DFT results

When K4LaCe3S8 (R-3m) is calculated with r2SCAN+rVV10, the effective mass of electrons is 4.00 m0.
When Rb3SrCd2Br9 (P-3m1) is calculated with r2SCAN+rVV10, the effective mass of electrons is 0.31 m0.
When Pb2InI5 (I4/mcm) is calculated with r2SCAN+rVV10, the effective mass of electrons is 0.46 m0.
When C8H20F4O4Te (P2_1) is calculated with r2SCAN+rVV10, the effective mass of electrons is 28.00 m0.
When Rb2BaPb2S4 (C2/m) is calculated with r2SCAN+rVV10, the effective mass of electrons is 0.43 m0.
When DyPaN2Se (I4mm) is calculated with r2SCAN, the effective mass of electrons is 1.60 m0.
When CaCu2O3 (Cmmm) is calculated with r2SCAN, the effective mass of electrons is 2.30 m0.
We ran r2SCAN+rVV10 on C2H6ClN5 (P2_12_12_1) and found that its effective mass of electrons is 7.90 m0.
When cesium tetrachlorozincate (Pnma) is calculated with r2SCAN+rVV10, the effective mass of electrons is 0.44 m0.
We ran r2SCAN+rVV10 on Sr2ZnBr6 (P2_1/c) and found that its effective mass of electrons is 0.60 m0.
We ran r2SCAN+U on Co2PaO4 (Imma) and found that its effective mass of electrons is 4.10 m0.
We ran r2SCAN on K3Sb7O9S3 (P6_3) and found that its effective mass of electrons is 1.50 m0.
We ran r2SCAN on LiBa2PuO6 (Fm-3m) and found that its effective mass of electrons is 22.00 m0.
We ran r2SCAN+rVV10 on C10H16Cl3N5Os (C2/c) and found that its effective mass of electrons is 34.00 m0.
We ran r2SCAN+rVV10 on SrY2Te4 (Pnma) and found that its effective mass of electrons is 0.48 m0.
When VSbS4 (C2/m) is calculated with r2SCAN+rVV10, the effective mass of electrons is 0.96 m0.
We ran r2SCAN on NaZnAsO4·2H2O (P-1) and found that its effective mass of electrons is 0.48 m0.
When GaV3O8 (Cm) is calculated with r2SCAN+U, the effective mass of electrons is 4.70 m0.
We ran r2SCAN+rVV10 on ScVTe2O8 (P2_1/c) and found that its effective mass of electrons is 2.70 m0.
We ran r2SCAN+rVV10 on C14H14N4O4Zn (Cc) and found that its effective mass of electrons is 2.30 m0.
When BiCuF6 (R-3) is calculated with r2SCAN, the effective mass of electrons is 8.80 m0.
We ran r2SCAN+U+rVV10 on Li4VBr6F (Cm) and found that its effective mass of electrons is 26.00 m0.
We ran r2SCAN+U on Ba2FeTeO6 (I4/mmm) and found that its effective mass of electrons is 0.35 m0.
We ran r2SCAN+rVV10 on Cs2Cd3Cl8 (C2/m) and found that its effective mass of electrons is 0.48 m0.
We ran r2SCAN on Sr2ScAlO5 (Cmc2_1) and found that its effective mass of electrons is 0.88 m0.
We ran r2SCAN on ordered Na2AuSb0.5P0.5 (Amm2) and found that its effective mass of electrons is 0.19 m0.
We ran r2SCAN+rVV10 on Na2MnTe2 (Ibam) and found that its effective mass of electrons is 1.10 m0.
We ran r2SCAN on CsZn4SbO7 (P6_3mc) and found that its effective mass of electrons is 0.21 m0.
We ran r2SCAN+rVV10 on β-technetium trichloride and found that its effective mass of electrons is 2.70 m0.
We ran r2SCAN+U on MnTiO4 (P2/c) and found that its effective mass of electrons is 4.70 m0.
When KPd2F5 (Pnma) is calculated with r2SCAN, the effective mass of electrons is 12.00 m0.
When NbO(N2H6)F5·H2O (Pnma) is calculated with r2SCAN+rVV10, the effective mass of electrons is 23.00 m0.